Calculated properties

With r2SCAN, from the optical spectrum, we obtain for Dy$_2$Ru$_3$Ga$_9$ in Cmcm, #63 a Drude plasma frequency of 2.44 eV. Calculations on La3Al2O7 in I4/mmm with r2SCAN, from the optical spectrum yield a Drude plasma frequency of 1.88 eV. Calculations on ordered SiTe$_{0.5}$Se$_{0.5}$ in Pm, #6 (wavelength: 633, thickness: 10) with PBEsol, from the optical spectrum yield a Drude plasma frequency of 2.11 eV. Calculations on Ti$_6$Ni$_7$ in R$\bar{3}$m, #166 with r2SCAN, from the optical spectrum yield a Drude plasma frequency of 2.26 eV. With r2SCAN, from the optical spectrum, we obtain for Ta3Ir4Al in P4/mmm a Drude plasma frequency of 4.47 eV. With r2SCAN+rVV10, from the optical spectrum, we obtain for Ca$_3$Sb$_2$O in Cmcm, #63 a Drude plasma frequency of 4.75 eV. With r2SCAN, from the optical spectrum, we obtain for TbPt2Cu3 in P6/mmm a Drude plasma frequency of 4.61 eV. With r2SCAN+rVV10, from the optical spectrum, we obtain for CoAl$_6$ in Cmcm, #63 a Drude plasma frequency of 4.83 eV. Calculations on B2 FeCo with r2SCAN+rVV10, from the optical spectrum yield a Drude plasma frequency of 7.15 eV. With r2SCAN, from the optical spectrum, we obtain for Sc$_2$FeAl$_4$Si$_2$ in I4/mmm, #139 a Drude plasma frequency of 2.60 eV. With r2SCAN, from the optical spectrum, we obtain for Sc4As3S in Cmmm a Drude plasma frequency of 3.94 eV. Calculations on L21 Cu$_2$MnAl with r2SCAN, from the optical spectrum yield a Drude plasma frequency of 7.26 eV. With r2SCAN+rVV10, from the optical spectrum, we obtain for Sc2TiIr5B2 in P4/mbm a Drude plasma frequency of 3.47 eV. With PBEsol, from the optical spectrum, we obtain for SrNi$_2$Ir$_3$ in P6/mmm, #191 (wavelength: 633, thickness: 10) a Drude plasma frequency of 4.72 eV. Calculations on Nd$_4$AsTe$_3$ in Cmmm, #65 (wavelength: 800, thickness: 10) with PBEsol, from the optical spectrum yield a Drude plasma frequency of 3.57 eV. Calculations on InSn3 in I4/mmm with r2SCAN, from the optical spectrum yield a Drude plasma frequency of 10.17 eV.